Zr₂AsP (P6₃/mmc) by r2SCAN => cell volume per atom 19 Å³/atom
denningite-type MnTe₂O₅ by r2SCAN+U => highest magnetic moment on any atom 4.38 Bohr magnetons, net magnetization 0.00 T, FM stabilisation energy against the most favourable competing order -4 meV per magnetic atom
NpWO₆ (I4/m) by r2SCAN+U => cell volume per atom 15 Å³/atom
MgMnF₄ (Cmmm) by r2SCAN+U => mean linear CTE at 300 K (r2SCAN+U, full QHA) 7.8 ×10⁻⁶ K⁻¹, r²SCAN+U fraction of the positive part of CTE(300 K) compensated by modes with γ_i < 0 28 %, lowest principal coefficient of thermal expansion at 300 K from r2SCAN+U 0.7 ×10⁻⁶ K⁻¹, r2SCAN+U linear expansion coefficient α_L along the direction of greatest thermal expansion at 300 K 14.2 ×10⁻⁶ K⁻¹
Rb4NaLu3Ta2O12 (C2) by r2SCANh => cell volume per atom 17 Å³/atom
PtSnSb₂ (P1̄) by r2SCAN+rVV10 => theoretical density 8.96 g/cm3, crystal binding energy relative to isolated atoms 4.19 eV atom⁻¹, density of states at the Fermi level 0.04 per eV per atom
YAl (Cmcm) by r2SCAN => shear modulus of elasticity 36 GPa, Young modulus 90 GPa
TiTaN₂ (P6₃/mmc), (101̄2)-oriented surface by PBEsol => work function 4.0 eV
GeSiN₂ (P3m1) by r2SCAN+rVV10 => formation energy -0.4 eV atom⁻¹
MoBe₂C₂ (P6₃/mmc) by r2SCAN => bulk modulus K 277 GPa
Co₉SnGe₈ (P6̄m2) by r2SCAN => bulk modulus K 172 GPa
CsGaO₂ (I4̄2d), temperature: 300 by Boltzmann equation in PET-MAD, on a structure that the potential relaxed and DFT didn't => off-diagonal share of the lattice thermal conductivity at 300 K in an MLIP-based BTE calculation 29.00 %, τ_4ph⁻¹/τ_tot⁻¹ for heat-carrying phonons at T = 300 K (machine-learned potential, Boltzmann equation) 29.0 %, Λ_50 at 300 K (phonon BTE, MLIP) 1.5 nm, MLIP lattice thermal conductivity in the a direction at 300 K from the phonon BTE 1.60 W/m-K, lattice thermal conductivity along the b axis at 300 K from the Boltzmann transport equation with a machine-learning potential 1.60 W/m-K, MLIP-based BTE lattice thermal conductivity along c at 300 K 1.10 W/m-K